DFT results

- LaMg₄Ag₂ (P4₂/mnm): r2SCAN (remark: metallic, and in good metals electrons carry most of the heat) bulk over shear modulus 2.36, longitudinal sound speed 4.18 km/s, transverse sound speed 2.18 km/s, mean sound speed 2.44 km/s, Debye temperature 255 K, minimum lattice thermal conductivity 0.59 W/(m K)
- V3Sn (Pm-3n): r2SCAN electrons per atom (filled shells, V 3d) 4.0, band centre from the Fermi level (filled shells, V 3d) -1.63 eV, electrons per atom (filled shells, Sn 5s) 1.3, band centre from the Fermi level (filled shells, Sn 5s) -8.69 eV, electrons per atom (filled shells, Sn 5p) 3.3, band centre from the Fermi level (filled shells, Sn 5p) -3.52 eV
- Sr₄Nb₂O₉ (P-1): HSE06 calculated band gap 3.0 eV
- CsAc₂PtO₅ (P4/mbm): r2SCAN energy above hull 28 meV/atom, cohesive energy 5.53 eV/atom, density 9.02 g/cm³, formation energy with spin-orbit coupling -2.473 eV/atom
- Y₅TaRu₆ (Immm): r2SCAN states at the Fermi level per eV per atom of its element (Y 4d) 0.33, states at the Fermi level per eV per atom of its element (Ta 5d) 0.45, states at the Fermi level per eV per atom of its element (Ru 4d) 0.42
- TiRuOsSi (F-43m): r2SCAN electrons per atom (filled shells, Ti 3d) 2.8, band centre from the valence band top (filled shells, Ti 3d) -3.36 eV, electrons per atom (filled shells, Ru 4d) 7.5, band centre from the valence band top (filled shells, Ru 4d) -3.37 eV, electrons per atom (filled shells, Os 5d) 7.2, band centre from the valence band top (filled shells, Os 5d) -3.51 eV
- Nb₄InC₂Sb (P-6m2): r2SCAN field gradient Vzz (In) -21.7 ×10²¹ V/m², field gradient's asymmetry (In) 0.00, quadrupole coupling size (In) 404 MHz, highest NQR line (In) 67.4 MHz, field gradient Vzz (C) 0.11 ×10²¹ V/m², field gradient's asymmetry (C) 0.00
- Cs₃NiCl₇ (P4/mbm): r²SCAN+U+rVV10 distance to the next valence band 0.00 eV
- Sr₃Pd₄Zn₂ (C2/m): r2SCAN width of hyperbolic range 0.00 eV, mean interband ε2 from 800 to 2500 nm 28
- Ba(OH)I (Pnma): r²SCAN+rVV10 shifted to the HSE06 gap onset of direct absorption at 1 per μm 5.33 eV, calculated onset above band gap 0.06 eV, onset of direct absorption at 10 per μm 5.69 eV, direct absorption at 589 nm 0.00 per μm, efficiency of an ideal solar cell 0.5 μm thick by direct absorption 0.0 %
- PrRuSn (Pnma): r2SCAN absorption of a small sphere in water (400 to 700 nm) 13 μm²/μm³, absorption of a small sphere in water (700 to 1350 nm) 5.0 μm²/μm³
- Fe₇Ir (P4/mmm), 193Ir Mössbauer spectrum: r2SCAN isomer shift against Ir metal (Ir) 0.88 mm/s